Simulation summary

Formula	Space group	Case	Theory	Remark	Result
ScIr₃	-	(111)-oriented film, t ≈ 9 Å, outermost Sc atoms replaced with Li	PBE	-	density of states within about 0.2 eV of the Fermi level 0.987 states/eV per atom
orthorhombic AuIn₄	No. 68	-	PBE+D3(BJ)	-	density of states within about 0.2 eV of the Fermi level 0.377 states/eV per atom
L12 HfAl₃(111) surface	-	7.0 Å thick	PBEsol	-	density of states within about 0.2 eV of the Fermi level 0.468 states/eV per atom
Al2CS	R3m	(11-20) surface, 3.4 Å film	LDA	-	density of states within about 0.2 eV of the Fermi level 0.518 states/eV per atom
cubic Mn	No. 225	-	revPBE	doubtful	density of states within about 0.2 eV of the Fermi level 1.474 states/eV per atom; mean Fermi velocity 4.020 10⁵ m/s
tetragonal Fe₂AsCl	No. 99	isolated sheet, 1-layer	LDA	-	density of states within about 0.2 eV of the Fermi level 0.513 states/eV per atom; spin polarisation near the Fermi level 35.86 %; largest spin moment on one atom 2.309 μB
orthorhombic ordered TiGa₀.₅Al₀.₅	No. 47	-	RPBE	-	density of states within about 0.2 eV of the Fermi level 0.829 states/eV per atom
D022 TiAl3	I4/mmm	(100) surface, 3.8 Å film	PBE	-	density of states within about 0.2 eV of the Fermi level 1.061 states/eV per atom
cubic Ru(001) surface	No. 225	20.7 Å thick	PBEsol	doubtful	density of states within about 0.2 eV of the Fermi level 1.245 states/eV per atom
RuCo2	P-3m1	(0001) surface, 12.5 Å film	vdW-DF-C09	-	density of states within about 0.2 eV of the Fermi level 1.638 states/eV per atom; spin polarisation near the Fermi level -22.76 %; largest spin moment on one atom 1.480 μB
trigonal In₃TeSeS	No. 156	-	PBEsol	-	density of states within about 0.2 eV of the Fermi level 0.431 states/eV per atom
WSiC2	P3m1	(11-20) surface, 4.6 Å film	r2SCAN	-	density of states within about 0.2 eV of the Fermi level 0.407 states/eV per atom
hcp Re(112̄0) surface	-	5.5 Å thick	r2SCAN	-	density of states within about 0.2 eV of the Fermi level 0.893 states/eV per atom
trigonal PtSeTe	No. 156	-	LDA	-	density of states within about 0.2 eV of the Fermi level 0.345 states/eV per atom; mean Fermi velocity 5.134 10⁵ m/s
Mg4ZnO5	-	(100) film, about 9 Å thick ({211} on the underlying cubic axes), with Cd for the outermost Mg	PBEsol	-	density of states within about 0.2 eV of the Fermi level 0.539 states/eV per atom
B1 NbC(001) surface	-	6.7 Å thick	PBEsol	-	density of states within about 0.2 eV of the Fermi level 0.406 states/eV per atom
MnSe₂	-	(001)-oriented film, roughly 9 angstroms thick	PBEsol	not the ground state	density of states within about 0.2 eV of the Fermi level 0.617 states/eV per atom; spin polarisation near the Fermi level -55.43 %; largest spin moment on one atom 2.974 μB
rhombohedral Hf₂CN(112̄0) surface	No. 166	4.8 Å thick	r2SCAN	-	density of states within about 0.2 eV of the Fermi level 0.466 states/eV per atom
delafossite PdCoO₂(112̄0) surface	No. 166	5.6 Å thick	LDA	-	density of states within about 0.2 eV of the Fermi level 0.760 states/eV per atom
monoclinic NiCu₅(100) surface	No. 12	6.1 Å thick	optB88-vdW	-	density of states within about 0.2 eV of the Fermi level 0.448 states/eV per atom
orthorhombic Y₂AlSi₂(100) surface	No. 71	6.1 Å thick	PBEsol	-	density of states within about 0.2 eV of the Fermi level 0.724 states/eV per atom
tetragonal IrPt₄(001) surface	No. 87	7.9 Å thick	PBEsol	-	density of states within about 0.2 eV of the Fermi level 1.576 states/eV per atom
hexagonal TaN(112̄0) surface	No. 187	5.8 Å thick	r2SCAN	-	density of states within about 0.2 eV of the Fermi level 0.541 states/eV per atom
HfTi3	Imm2	(100) surface, 6.0 Å film	PBE	doubtful	density of states within about 0.2 eV of the Fermi level 1.226 states/eV per atom